Simulation summary

reactant complex of the gas-phase reaction RuCp2 + Si(NH2)(OSiH3)3 → Ru(NH2)Cp + Si(OSiH3)3(cyclo[CHCHCHCHCH]), singlet; second reactant: a molecular model of an amino group on oxide; surface modeled: silicon oxynitride by ωB97X-D3(BJ) → entropy difference ΔS vs. free reactants (298 K, 1 bar) -176.6 J/(mol K), Hirshfeld group charge Q of the atoms originating from the first reactant 0.04 e
reactant complex of the gas-phase protolysis MoCp2Cl2 + HI → MoCp2ClI + HCl, calculated as a singlet by ωB97X-D3(BJ) → entropy difference ΔS vs. free reactants (298 K, 1 bar) -148.6 J/(mol K), Hirshfeld group charge Q of the atoms originating from the first reactant 0.09 e
precursor complex in the gas-phase ligand metathesis of NbI₅ with SiH(CH₃)₃ giving NbHI₄ and SiI(CH₃)₃, calculated as a singlet by ωB97X-D3(BJ) → entropy difference ΔS vs. free reactants (298 K, 1 bar) -167.4 J/(mol K), length of the extra niobium-silicon bond connecting the two reaction partners 3.48 Å, Nb-Si Mayer bond order (extra bond between the reactants) 0.14, Hirshfeld group charge Q of the atoms originating from the first reactant -0.07 e
product-side complex on the gas-phase ligand-exchange pathway from TiHBr₃ + AlH₃ to TiH₂Br₂ + AlH₂Br, calculated as a singlet by ωB97X-D3(BJ) → entropy difference ΔS vs. free reactants (298 K, 1 bar) -139.9 J/(mol K), length of the extra titanium-aluminum bond connecting the two reaction partners 2.70 Å, Ti-Al Mayer bond order (extra bond between the reactants) 0.47, length of the extra titanium-hydrogen bond connecting the two reaction partners 1.81 Å, Ti-H Mayer bond order (extra bond between the reactants) 0.48, Hirshfeld group charge Q of the atoms originating from the first reactant -0.10 e
reactant complex of the gas-phase abstraction Rh(EtCp)(CO)2 + NH2 → Rh(cyclo[C(CH2CH2)CHCHCHCH])(CO)2 + NH3, 2S+1 = 2 by ωB97X-D3(BJ) → entropy difference ΔS vs. free reactants (298 K, 1 bar) -127.1 J/(mol K), length of the extra rhodium-nitrogen bond connecting the two reaction partners 2.93 Å, Rh-N Mayer bond order (extra bond between the reactants) 0.16, Hirshfeld group charge Q of the atoms originating from the first reactant 0.09 e, Nα − Nβ on the first reactant fragment 0.16
pre-reaction adduct of SnCl₂ and HN(CH₃)₂ on the gas-phase protolysis path yielding Sn(N(CH₃)₂)Cl + HCl, calculated as a singlet by ωB97X-D3(BJ) → entropy difference ΔS vs. free reactants (298 K, 1 bar) -165.6 J/(mol K), Hirshfeld group charge Q of the atoms originating from the first reactant -0.28 e
the reactant complex of the gas-phase oxidative addition Rh(Me-amd)(CO) + HBr → RhH(Me-amd)Br(CO), singlet; Me-amd: N,N'-dimethylacetamidinate by ωB97X-D3(BJ) → entropy difference ΔS vs. free reactants (298 K, 1 bar) -135.7 J/(mol K), Hirshfeld group charge Q of the atoms originating from the first reactant -0.19 e
the reactant complex of the gas-phase protolysis Rh(C2H4)2Cp + HBr → Rh(C2H4)2Br + CpH, singlet by ωB97X-D3(BJ) → entropy difference ΔS vs. free reactants (298 K, 1 bar) -147.5 J/(mol K), Hirshfeld group charge Q of the atoms originating from the first reactant 0.06 e
reactant complex of the gas-phase protolysis MoO2(acac)2 + HCOOH → MoO2(HCOO)(acac) + Hacac, singlet; Hacac: acetylacetone (enol), acac: acetylacetonate by ωB97X-D3(BJ) → entropy difference ΔS vs. free reactants (298 K, 1 bar) -167.6 J/(mol K), Hirshfeld group charge Q of the atoms originating from the first reactant 0.07 e
the reactant complex of the gas-phase ligand exchange TaH(CH3O)4 + AlH3 → TaH2(CH3O)3 + AlH2(CH3O), singlet by ωB97X-D3(BJ) → entropy difference ΔS vs. free reactants (298 K, 1 bar) -157.7 J/(mol K), length of the extra tantalum-aluminum bond connecting the two reaction partners 2.85 Å, Ta-Al Mayer bond order (extra bond between the reactants) 0.37, length of the extra hydrogen-aluminum bond connecting the two reaction partners 1.68 Å, H-Al Mayer bond order (extra bond between the reactants) 0.56, Hirshfeld group charge Q of the atoms originating from the first reactant 0.13 e
product complex of the gas-phase abstraction Ru(C2H5)Cp(CO)2 + F → Ru(CH3CH)Cp(CO)2 + HF, 2S+1 = 2 by ωB97X-D3(BJ) → entropy difference ΔS vs. free reactants (298 K, 1 bar) -105.4 J/(mol K), Hirshfeld group charge Q of the atoms originating from the first reactant 0.26 e, Nα − Nβ on the first reactant fragment 0.94
intermediate of the gas-phase ligand exchange Ir(Me-amd)(CO)2 + SiH3N(CH3)2 → Ir(N(CH3)2)(CO)2 + SiH3N(C(CH3)(NCH3))(CH3), singlet, with both the old and the new bonds; Me-amd: N,N'-dimethylacetamidinate by ωB97X-D3(BJ) → entropy difference ΔS vs. free reactants (298 K, 1 bar) -242.0 J/(mol K), Hirshfeld group charge Q of the atoms originating from the first reactant 0.15 e